monoclinic Bi3SbSe6 [P21/m]; r2SCAN shifted to the HSE06 gap+SOC; refractive index in the long-wavelength limit 4.13; electronic dielectric constant 17.0; refractive index n (λ = 589 nm) 4.92; long-wavelength birefringence 0.454; birefringence (λ = 589 nm) 0.581; energy at which direct absorption first reaches 1 per micrometre 0.97 eV
rhombohedral K2TlAl3F12 [R-3m]; r2SCAN shifted to the HSE06 gap; refractive index in the long-wavelength limit 1.46; electronic dielectric constant 2.14; refractive index n (λ = 589 nm) 1.47; long-wavelength birefringence 0.004; birefringence (λ = 589 nm) 0.004; Abbe's number 59
orthorhombic Na4BaCl6 [Cmcm]; r2SCAN+rVV10 shifted to the HSE06 gap; refractive index in the long-wavelength limit 1.64; electronic dielectric constant 2.69; refractive index n (λ = 589 nm) 1.66; long-wavelength birefringence 0.016; birefringence (λ = 589 nm) 0.017; Abbe's number 49
tetragonal Pr2O2BrCl [P4mm]; r2SCAN shifted to the HSE06 gap; refractive index in the long-wavelength limit 2.02; electronic dielectric constant 4.09; refractive index n (λ = 589 nm) 2.06; long-wavelength birefringence 0.045; birefringence (λ = 589 nm) 0.047; Abbe's number 38
monoclinic Na2PuAlH8 [P2/m]; r2SCAN shifted to the HSE06 gap; refractive index in the long-wavelength limit 2.34; electronic dielectric constant 5.47; refractive index n (λ = 589 nm) 1.72; long-wavelength birefringence 0.641; birefringence (λ = 589 nm) 1.354; energy at which direct absorption first reaches 1 per micrometre 1.47 eV
Cs2Cu3CoF10 [P-1]; r2SCAN+U shifted to the HSE06 gap; refractive index in the long-wavelength limit 1.54; electronic dielectric constant 2.36; refractive index n (λ = 589 nm) 1.55; long-wavelength birefringence 0.058; birefringence (λ = 589 nm) 0.071; Abbe's number 43
rhombohedral CsTbS2 [R-3m]; r2SCAN+rVV10 shifted to the HSE06 gap; refractive index in the long-wavelength limit 2.18; electronic dielectric constant 4.73; refractive index n (λ = 589 nm) 2.28; long-wavelength birefringence 0.058; birefringence (λ = 589 nm) 0.073; Abbe's number 15
orthorhombic U(PO4)F2 [Pmmn]; r2SCAN+rVV10 shifted to the HSE06 gap; refractive index in the long-wavelength limit 1.62; electronic dielectric constant 2.62; refractive index n (λ = 589 nm) 1.64; long-wavelength birefringence 0.010; birefringence (λ = 589 nm) 0.012; Abbe's number 43
PbS2 [I4/mcm]; r2SCAN shifted to the HSE06 gap; refractive index in the long-wavelength limit 3.30; electronic dielectric constant 10.9; refractive index n (λ = 589 nm) 3.71; long-wavelength birefringence 0.168; birefringence (λ = 589 nm) 0.324; energy at which direct absorption first reaches 1 per micrometre 1.38 eV
trigonal Ca2SnI6 [P-31m]; r2SCAN+rVV10 shifted to the HSE06 gap; refractive index in the long-wavelength limit 2.18; electronic dielectric constant 4.74; refractive index n (λ = 589 nm) 2.31; long-wavelength birefringence 0.047; birefringence (λ = 589 nm) 0.058; Abbe's number 12
orthorhombic GeSbTe [Pnna]; r2SCAN+rVV10 shifted to the HSE06 gap; refractive index in the long-wavelength limit 3.57; electronic dielectric constant 12.7; refractive index n (λ = 589 nm) 4.16; long-wavelength birefringence 0.023; birefringence (λ = 589 nm) 0.149; energy at which direct absorption first reaches 1 per micrometre 1.26 eV
orthorhombic LiBi3O4I2 [Amm2]; r2SCAN shifted to the HSE06 gap+SOC; refractive index in the long-wavelength limit 2.51; electronic dielectric constant 6.28; refractive index n (λ = 589 nm) 2.75; long-wavelength birefringence 0.164; birefringence (λ = 589 nm) 0.266; energy at which direct absorption first reaches 1 per micrometre 2.30 eV
triclinic Cu6OF11 [P1]; r2SCAN shifted to the HSE06 gap; refractive index in the long-wavelength limit 2.02; electronic dielectric constant 4.08; refractive index n (λ = 589 nm) 2.52; long-wavelength birefringence 0.113; birefringence (λ = 589 nm) 0.411; energy at which direct absorption first reaches 1 per micrometre 2.13 eV
trigonal BaMg2FeH8 [P-3m1]; r2SCAN shifted to the HSE06 gap; refractive index in the long-wavelength limit 1.95; electronic dielectric constant 3.79; refractive index n (λ = 589 nm) 1.99; long-wavelength birefringence 0.015; birefringence (λ = 589 nm) 0.014; Abbe's number 29
triclinic BiXeF9 [P-1]; r2SCAN+rVV10 shifted to the HSE06 gap; refractive index in the long-wavelength limit 1.70; electronic dielectric constant 2.90; refractive index n (λ = 589 nm) 1.74; long-wavelength birefringence 0.223; birefringence (λ = 589 nm) 0.240; Abbe's number 25
Rb2NaVS4 [Fddd]; r2SCAN+rVV10 shifted to the HSE06 gap; refractive index in the long-wavelength limit 2.05; electronic dielectric constant 4.21; refractive index n (λ = 589 nm) 2.22; long-wavelength birefringence 0.021; birefringence (λ = 589 nm) 0.025; energy at which direct absorption first reaches 1 per micrometre 2.86 eV
triclinic PbOsF6 [P-1]; r2SCAN shifted to the HSE06 gap; refractive index in the long-wavelength limit 1.71; electronic dielectric constant 2.92; refractive index n (λ = 589 nm) 1.76; long-wavelength birefringence 0.071; birefringence (λ = 589 nm) 0.112; energy at which direct absorption first reaches 1 per micrometre 2.37 eV
NiS6Br2 [P-1]; r2SCAN+rVV10 shifted to the HSE06 gap; refractive index in the long-wavelength limit 2.45; electronic dielectric constant 6.02; refractive index n (λ = 589 nm) 2.64; long-wavelength birefringence 0.573; birefringence (λ = 589 nm) 0.692; energy at which direct absorption first reaches 1 per micrometre 2.38 eV
orthorhombic KLuMo2O8 [Pbcn]; r2SCAN shifted to the HSE06 gap; refractive index in the long-wavelength limit 1.96; electronic dielectric constant 3.85; refractive index n (λ = 589 nm) 2.01; long-wavelength birefringence 0.018; birefringence (λ = 589 nm) 0.016; Abbe's number 29
triclinic MnC10O2N8H8 [P-1]; r2SCAN+rVV10 shifted to the HSE06 gap; refractive index in the long-wavelength limit 1.89; electronic dielectric constant 3.58; refractive index n (λ = 589 nm) 2.09; long-wavelength birefringence 0.754; birefringence (λ = 589 nm) 1.113; energy at which direct absorption first reaches 1 per micrometre 2.59 eV
rhombohedral Ba2AlNbO6 [R-3m]; r2SCAN shifted to the HSE06 gap; refractive index in the long-wavelength limit 2.04; electronic dielectric constant 4.15; refractive index n (λ = 589 nm) 2.08; long-wavelength birefringence 0.003; birefringence (λ = 589 nm) 0.003; Abbe's number 33
C13H14N2O3S [P-1]; r2SCAN+rVV10 shifted to the HSE06 gap; refractive index in the long-wavelength limit 1.83; electronic dielectric constant 3.36; refractive index n (λ = 589 nm) 1.90; long-wavelength birefringence 0.275; birefringence (λ = 589 nm) 0.354; Abbe's number 14
Mg3SeS2 [Cc]; r2SCAN shifted to the HSE06 gap; refractive index in the long-wavelength limit 2.01; electronic dielectric constant 4.05; refractive index n (λ = 589 nm) 2.08; long-wavelength birefringence 0.000; birefringence (λ = 589 nm) 0.001; Abbe's number 22
orthorhombic Li7B18Cl [Amm2]; r2SCAN shifted to the HSE06 gap; refractive index in the long-wavelength limit 2.53; electronic dielectric constant 6.39; refractive index n (λ = 589 nm) 2.69; long-wavelength birefringence 0.012; birefringence (λ = 589 nm) 0.031; energy at which direct absorption first reaches 1 per micrometre 2.82 eV